Simulation summary

As measured, unstrained MgCl2 (R-3m) has a band gap of 9.2 eV. DFT (PBEsol) predicts that magnesium chloride in P42/mnm ((001) plane strained biaxially by -2%) has a calculated lowest direct band-gap energy E_dir of 4.432 eV. Measurements on unstrained ZnSe0.5Te0.5 (alloy, F-43m) find a band gap of 2.3 eV. rSCAN predicts that Zn2SeTe in P-4m2 (uniaxially strained by -1% along [110]) has a calculated lowest direct band-gap energy E_dir of 1.318 eV.